Calculated properties

wurtzite GaN (space group P63mc), Co on Ga's site, charge -1, spin 3/2, about C3v symmetry, nucleus: Ga with 4 N at 1.91 to 1.97 Å, 3.17 Å from the atom with the most spin, mean of 3 alike by DD-PBE0 on HSE06 geometries (remark: the isotropic part lacks core polarization) -> gallium-69 contact hyperfine constant 3.70 MHz, ⁶⁹Ga anisotropic hyperfine parameter b (A∥ = a + 2b) 0.63 MHz